{"formula": "corundum-type titanium sesquioxide", "sg": "R3̄c, rhombohedral", "case": "(0001) surface, t_film = 7.0 Å", "xc": "DFT-PBE", "surface energy σ [J/m2]": 1.54}
{"formula": "hafnium germanate", "sg": "Cmmm, orthorhombic", "case": "(100) surface, t_film = 12.9 Å", "xc": "MACE-MPA-0+D3(BJ) (machine-learned potential)", "surface energy σ [J/m2]": 1.00}
{"formula": "gallium(III) nitride", "case": "(112̄0) surface, t_film = 4.8 Å", "xc": "Stillinger-Weber (force field)", "surface energy σ [J/m2]": 2.42}
{"formula": "Re₃Ir", "sg": "I4/mmm, tetragonal", "case": "(100) surface, t_film = 5.8 Å", "xc": "DFT-PBE", "remark": "doubtful: it includes the strain energy of another functional's geometry", "surface energy σ [J/m2]": 3.79}
{"formula": "SrZn₂N₂", "sg": "P3̄m1, trigonal", "case": "(112̄0) surface, t_film = 7.1 Å", "xc": "PBE+D3", "remark": "doubtful: it includes the strain energy of another functional's geometry", "surface energy σ [J/m2]": 1.39}
{"formula": "MoGeSi", "sg": "I4mm, tetragonal", "case": "(110) surface, t_film = 11.5 Å", "xc": "DFT-PBEsol", "surface energy σ [J/m2]": 2.19}
{"formula": "CrB-type CaSi", "sg": "Cmcm", "case": "(100) surface, 4.5 Å film", "xc": "DFT-PBEsol", "surface energy σ [J/m2]": 1.11}
{"formula": "alpha-quartz silicon dioxide", "sg": "P3₁21, trigonal", "case": "(0001) surface, t_film = 7.4 Å", "xc": "SevenNet-0+D3(BJ) (machine-learned potential)", "surface energy σ [J/m2]": 2.43, "expt.": "SiO2 (quartz, P3121): mean surface energy = 0.78 J/m² (powder)"}
{"formula": "CoCuAl", "sg": "P3m1, trigonal", "case": "(112̄0) surface, t_film = 4.0 Å", "xc": "EAM (force field)", "surface energy σ [J/m2]": 1.70}
{"formula": "zinc(II) selenide", "case": "(110) surface, t_film = 13.9 Å", "xc": "PET-OMAD-S (machine-learned potential)", "surface energy σ [J/m2]": 0.39, "expt.": "surface energy = 0.6 J/m² ((110) face, fracture energy, fracture experiments)"}
{"formula": "HfNbW2C3", "sg": "R3m", "case": "(11-20) surface, 6.3 Å film", "xc": "DFT-PBE", "surface energy σ [J/m2]": 2.87}
{"formula": "polar orthorhombic zirconium oxide", "case": "(100) surface, t_film = 10.6 Å", "xc": "DFT-PBE", "surface energy σ [J/m2]": 1.09, "expt.": "ZrO2 (monoclinic, P21/c): mean surface energy = 2.9 J/m² (surface enthalpy, hydrated surface, averaged over facets, calorimetry on nanoparticles)"}
{"formula": "MgTa2O6", "sg": "P42/mnm", "case": "(100) surface, 7.1 Å film", "xc": "PET-MAD-S 1.6 (machine-learned potential)", "surface energy σ [J/m2]": 1.32}
{"formula": "GeSi₂N₄", "sg": "P2₁/m, monoclinic", "case": "(010) surface, t_film = 6.0 Å", "xc": "PET-OMat-S (machine-learned potential)", "surface energy σ [J/m2]": 2.33}
{"formula": "MgAu₂TiGe₂", "sg": "R3m, rhombohedral", "case": "(112̄0) surface, t_film = 6.4 Å", "xc": "DFT-PBE", "remark": "doubtful: it includes the strain energy of another functional's geometry", "surface energy σ [J/m2]": 1.08}
{"formula": "AuAg", "sg": "R-3m", "case": "(11-20) surface, 4.4 Å film", "xc": "SevenNet-0 (machine-learned potential)", "surface energy σ [J/m2]": 0.90}
{"formula": "AlB2-type zirconium boride", "case": "(112̄0) surface, t_film = 9.4 Å", "xc": "DFT (LDA)", "surface energy σ [J/m2]": 4.02}
{"formula": "InAl₂AsSb₂", "sg": "I4̄m2, tetragonal", "case": "(100) surface, t_film = 8.6 Å", "xc": "DFT (LDA)", "surface energy σ [J/m2]": 0.64}
{"formula": "Na₄ZrCO₆", "sg": "C2, monoclinic", "case": "(100) surface, t_film = 9.3 Å", "xc": "DFT-PBE", "surface energy σ [J/m2]": 0.46}
{"formula": "B1 zinc(II) oxide", "case": "(001) surface, t_film = 10.7 Å", "xc": "PET-OMAD-S (machine-learned potential)", "surface energy σ [J/m2]": 0.69}
{"formula": "LuNi₄P₂", "sg": "P4₂/mnm, tetragonal", "case": "(001) surface, t_film = 8.9 Å", "xc": "DFT (r2SCAN)", "remark": "doubtful: it includes the strain energy of another functional's geometry", "surface energy σ [J/m2]": 2.01}
{"formula": "ordered Hg₀.₂Zn₀.₈Se₀.₈Te₀.₂", "sg": "Imm2, orthorhombic", "case": "(100) surface, t_film = 6.3 Å", "xc": "SevenNet-l3i5 (machine-learned potential)", "surface energy σ [J/m2]": 0.29}
{"formula": "RuPt", "sg": "Pmn2₁, orthorhombic", "case": "(100) surface, t_film = 8.2 Å", "xc": "optB88-vdW", "remark": "doubtful: it includes the strain energy of another functional's geometry", "surface energy σ [J/m2]": 2.70}
{"formula": "Na₂CdPb", "sg": "F4̄3m, cubic", "case": "(110) surface, t_film = 8.0 Å", "xc": "WC", "surface energy σ [J/m2]": 0.51}